AlBa3N3 in No. 14, temperature: 900, bands: hse06, carriers: electrons, doping: 19; r2SCAN's bands fitted to HSE06's (with spin-orbit coupling); band gap of the bands used, in HSE06 with spin-orbit coupling 2.14 eV
AgBaScTe3 in No. 62, temperature: 600, bands: hse06, carriers: electrons, doping: 19; r2SCAN's bands fitted to HSE06's (with spin-orbit coupling); band gap of the bands used, in HSE06 with spin-orbit coupling 0.91 eV
Mg7Si2Bi2 in R-3m, temperature: 900, bands: hse06, carriers: holes, doping: 19; r2SCAN's bands fitted to HSE06's (with spin-orbit coupling); band gap of the bands used, in HSE06 with spin-orbit coupling 0.12 eV
At2Zr in No. 194, temperature: 600, bands: hse06, carriers: electrons, doping: 19; r2SCAN's bands fitted to HSE06's (with spin-orbit coupling); band gap of the bands used, in HSE06 with spin-orbit coupling 0.54 eV
Li3Zr4Ni4In3Pb in R3m, temperature: 300, bands: hse06, carriers: electrons, doping: 19; r2SCAN's bands fitted to HSE06's (with spin-orbit coupling); band gap of the bands used, in HSE06 with spin-orbit coupling 0.63 eV
Ag2Te4TiZn in No. 121, temperature: 600, bands: hse06, carriers: holes, doping: 19; r2SCAN's bands fitted to HSE06's (with spin-orbit coupling); band gap of the bands used, in HSE06 with spin-orbit coupling 0.90 eV
BaP2Sn in No. 122, temperature: 600, bands: hse06, carriers: electrons, doping: 19; r2SCAN's bands fitted to HSE06's (with spin-orbit coupling); band gap of the bands used, in HSE06 with spin-orbit coupling 1.39 eV
Ag3LiNi2O6 in No. 12, temperature: 600, bands: hse06, carriers: electrons, doping: 19; r2SCAN's bands fitted to HSE06's (with spin-orbit coupling); band gap of the bands used, in HSE06 with spin-orbit coupling 1.19 eV
hexagonal antiperovskite Ba3NSb in No. 194, temperature: 600, bands: hse06, carriers: holes, doping: 19; r2SCAN's bands fitted to HSE06's (with spin-orbit coupling); band gap of the bands used, in HSE06 with spin-orbit coupling 1.30 eV
SSe8 in No. 5, temperature: 600, bands: hse06, carriers: holes, doping: 19; r2SCAN's bands fitted to HSE06's (with spin-orbit coupling); band gap of the bands used, in HSE06 with spin-orbit coupling 1.99 eV
HNSn2Sr6 in No. 225, temperature: 600, bands: hse06, carriers: holes, doping: 19; r2SCAN's bands fitted to HSE06's (with spin-orbit coupling); band gap of the bands used, in HSE06 with spin-orbit coupling 0.46 eV
Ag2MgSiTe4 in I-4, temperature: 900, bands: hse06, carriers: electrons, doping: 19; r2SCAN's bands fitted to HSE06's (with spin-orbit coupling); band gap of the bands used, in HSE06 with spin-orbit coupling 1.59 eV
HgIn2Se4 in P-42m, temperature: 600, bands: hse06, carriers: holes, doping: 19; r2SCAN's bands fitted to HSE06's (with spin-orbit coupling); band gap of the bands used, in HSE06 with spin-orbit coupling 1.39 eV
AgCuSiTe3 in No. 9, temperature: 600, bands: hse06, carriers: electrons, doping: 19; r2SCAN's bands fitted to HSE06's (with spin-orbit coupling); band gap of the bands used, in HSE06 with spin-orbit coupling 0.82 eV
AsAu3S3 in No. 161, temperature: 600, bands: hse06, carriers: electrons, doping: 19; r2SCAN's bands fitted to HSE06's (with spin-orbit coupling); band gap of the bands used, in HSE06 with spin-orbit coupling 2.16 eV
Pt4SnGe3Te4 in R3, temperature: 300, bands: hse06, carriers: holes, doping: 19; r2SCAN's bands fitted to HSE06's (with spin-orbit coupling); band gap of the bands used, in HSE06 with spin-orbit coupling 0.40 eV